Crystal	Space group	Theory	Result	measured
potassium bromoplatinite	P4/mmm	r2SCAN	calculated density 4.13 g/cc; decomposition energy ΔEd (compound minus competing phases) 12 meV atom⁻¹; crystal binding energy relative to isolated atoms 3.12 eV per atom	-
perovskite Mn2FeSbO6	-	r2SCAN+U	calculated density 5.88 g/cc; decomposition energy ΔEd (compound minus competing phases) 40 meV atom⁻¹	Mn2FeSbO6 (ilmenite type, R-3): density 5.63 g/cm³
magnesium thioaluminate	Pnma	r2SCAN+rVV10	calculated density 2.57 g/cc; decomposition energy ΔEd (compound minus competing phases) -28 meV atom⁻¹; crystal binding energy relative to isolated atoms 4.50 eV per atom	-
spinel magnesium scandium selenide	-	r2SCAN+rVV10	calculated density 4.14 g/cc; decomposition energy ΔEd (compound minus competing phases) 1 meV atom⁻¹; crystal binding energy relative to isolated atoms 4.84 eV per atom	-
HfMoN2	P6_3/mmc	r2SCAN	calculated density 11.51 g/cc; decomposition energy ΔEd (compound minus competing phases) 401 meV atom⁻¹; crystal binding energy relative to isolated atoms 6.27 eV per atom; total DOS at the Fermi energy 0.73 per eV per atom	-
ZnAlON	P3m1	r2SCAN	calculated density 4.63 g/cc; decomposition energy ΔEd (compound minus competing phases) 6 meV atom⁻¹; crystal binding energy relative to isolated atoms 4.86 eV per atom	-
NaBaFe4As4	Cmmm	r2SCAN	calculated density 5.50 g/cc; decomposition energy ΔEd (compound minus competing phases) -4 meV atom⁻¹; crystal binding energy relative to isolated atoms 3.82 eV per atom; total DOS at the Fermi energy 0.44 per eV per atom	-
ScPd	Pm-3m	r2SCAN	calculated density 7.03 g/cc; decomposition energy ΔEd (compound minus competing phases) -66 meV atom⁻¹; crystal binding energy relative to isolated atoms 4.97 eV per atom; total DOS at the Fermi energy 0.60 per eV per atom	-
NpBi3	Pm-3m	r2SCAN	calculated density 11.85 g/cc; crystal binding energy relative to isolated atoms 3.13 eV per atom; total DOS at the Fermi energy 0.61 per eV per atom	-
PbY5Te4	Immm	r2SCAN+rVV10	calculated density 6.57 g/cc; crystal binding energy relative to isolated atoms 4.92 eV per atom; total DOS at the Fermi energy 0.432 per eV per atom	-
TlBiP2Se6	P2_1/c	r2SCAN+rVV10	calculated density 5.90 g/cc; decomposition energy ΔEd (compound minus competing phases) -22 meV atom⁻¹	-
BaCuSi	P6_3/mmc	rev-vdW-DF2	calculated density 5.09 g/cc; decomposition energy ΔEd (compound minus competing phases) 43 meV atom⁻¹; total DOS at the Fermi energy 0.74 per eV per atom	-
Nb2VC2	C2/m	r2SCAN	calculated density 7.09 g/cc; decomposition energy ΔEd (compound minus competing phases) 39 meV atom⁻¹; crystal binding energy relative to isolated atoms 7.16 eV per atom; total DOS at the Fermi energy 0.41 per eV per atom	-
ScRhSi2	Pnma	r2SCAN	calculated density 5.61 g/cc; decomposition energy ΔEd (compound minus competing phases) -32 meV atom⁻¹; crystal binding energy relative to isolated atoms 5.64 eV per atom; total DOS at the Fermi energy 0.17 per eV per atom	density 5.62 g/cm³ (ordered YZn3 type, from lattice constants, X-ray diffraction)
Zr6MnTe2	P-62m	r2SCAN	calculated density 7.32 g/cc; decomposition energy ΔEd (compound minus competing phases) -10 meV atom⁻¹; crystal binding energy relative to isolated atoms 5.20 eV per atom; total DOS at the Fermi energy 0.59 per eV per atom	-
Pt8In2As	P4/mmm	r2SCAN	calculated density 17.24 g/cc; decomposition energy ΔEd (compound minus competing phases) -2 meV atom⁻¹; crystal binding energy relative to isolated atoms 5.23 eV per atom; total DOS at the Fermi energy 0.49 per eV per atom	-
NaTc3As2	P6/mmm	r2SCAN	calculated density 7.30 g/cc; decomposition energy ΔEd (compound minus competing phases) 459 meV atom⁻¹; crystal binding energy relative to isolated atoms 4.12 eV per atom; total DOS at the Fermi energy 0.63 per eV per atom	-
Ru3ZnSi2	P4/mmm	r2SCAN	calculated density 9.26 g/cc; decomposition energy ΔEd (compound minus competing phases) 2 meV atom⁻¹; crystal binding energy relative to isolated atoms 5.45 eV per atom; total DOS at the Fermi energy 0.66 per eV per atom	-
CaGe	Cmcm	r2SCAN	calculated density 3.81 g/cc; decomposition energy ΔEd (compound minus competing phases) -49 meV atom⁻¹; crystal binding energy relative to isolated atoms 3.74 eV per atom; total DOS at the Fermi energy 0.35 per eV per atom	-
CdP4O11	P-1	r2SCAN+rVV10	calculated density 3.28 g/cc; decomposition energy ΔEd (compound minus competing phases) 0 meV atom⁻¹; crystal binding energy relative to isolated atoms 5.12 eV per atom	-
TiMoB2	Amm2	r2SCAN	calculated density 6.70 g/cc; decomposition energy ΔEd (compound minus competing phases) -16 meV atom⁻¹; crystal binding energy relative to isolated atoms 6.54 eV per atom; total DOS at the Fermi energy 0.17 per eV per atom	-
ordered Ba0.2Sr0.8	R-3m	r2SCAN	calculated density 2.74 g/cc; crystal binding energy relative to isolated atoms 1.85 eV per atom; total DOS at the Fermi energy 1.00 per eV per atom	-
Al8BC5	R-3m	r2SCAN+rVV10	calculated density 2.90 g/cc; decomposition energy ΔEd (compound minus competing phases) 59 meV atom⁻¹; crystal binding energy relative to isolated atoms 5.51 eV per atom; total DOS at the Fermi energy 0.23 per eV per atom	-
KMgAs	P4/nmm	r2SCAN+rVV10	calculated density 2.91 g/cc; decomposition energy ΔEd (compound minus competing phases) -125 meV atom⁻¹; crystal binding energy relative to isolated atoms 2.79 eV per atom	-